| Formula | Space group | Case | Method | Remark | Result |
|---|---|---|---|---|---|
| SrMg2Pb | P4/mmm | - | PBEsol+D3 | - | density of states N(E) averaged over approximately E$_{F}$ ± 0.2 eV 0.507 states/eV per atom; avg. Fermi velocity v$_{F}$ 6.477 10⁵ m/s |
| CdZnSe2 | R3m | +3% biaxial strain in the (0001) plane | PBEsol+D3 | without LO-TO splitting | highest Γ-point phonon frequency 224 cm⁻¹ |
| MnFe2Al | R-3m | +2% biaxial strain in the (11-20) plane, other dimensions held | DFT-LDA | - | highest spin moment of any atom 2.049 μ_B; energy relative to the unstrained structure 14.95 meV/atom; average in-plane normal stress (+ tensile, − compressive) 10.78 GPa |
| 2H-SiGe | - | - | optB88-vdW | - | formation enthalpy 0.06 eV per atom |
| SnWS$_{2}$Se$_{2}$ | P3m1 | - | r2SCAN+D3(BJ) | - | formation enthalpy -0.37 eV per atom |
| zinc tin oxide (ZnSn$_{3}$O$_{4}$) | P4mm | at 6 GPa | rVV10 | - | harmonic average of the effective mass of holes over crystal directions 1.378 m₀ |
| lanthanum silver oxide (LaAgO$_{3}$) | Pm-3m | - | WC | - | atomic volume 13.4 Å3/atom |
| BaFeInF7 | C2/c | - | PBE+U | - | formation enthalpy -3.17 eV per atom |
| half-Heusler NiTiSb | - | on the lattice of NiMnSb | PW91 | - | density of states N(E) averaged over approximately E$_{F}$ ± 0.2 eV 1.093 states/eV per atom; avg. Fermi velocity v$_{F}$ 2.435 10⁵ m/s; highest spin moment of any atom 0.000 μ_B |
| CrMoO6 | P4/mmm | - | LAK | doubtful | highest spin moment of any atom 1.558 μ_B |
| CsCl-type LaAg | Pm-3m | - | SCAN | - | density of states N(E) averaged over approximately E$_{F}$ ± 0.2 eV 0.726 states/eV per atom; avg. Fermi velocity v$_{F}$ 5.920 10⁵ m/s |
| strontium hafnium titanium oxide (Sr$_{3}$HfTi$_{2}$O$_{9}$) | P4/mmm | +2.25% shear strain between [100] and [001] | GGA-PBE | - | shear stress τ 2.147 GPa |
| scandium indium oxide (ScInO$_{3}$) | P6$_{3}$/mmc | - | WC | - | calculated electronic band gap 2.31 eV |
| Zr$_{2}$S$_{3}$Se | P3m1 | - | GGA-PBE | doubtful | density of states N(E) averaged over approximately E$_{F}$ ± 0.2 eV 0.209 states/eV per atom |
| barium calcium iridium oxide (BaCaIr$_{2}$O$_{6}$) | P4/mmm | at 3 GPa | GGA-PBE | - | density of states N(E) averaged over approximately E$_{F}$ ± 0.2 eV 0.545 states/eV per atom |
| Au-Pd compound AuPd | P4/mmm | on the lattice of AuCu | WC | - | density of states N(E) averaged over approximately E$_{F}$ ± 0.2 eV 0.719 states/eV per atom |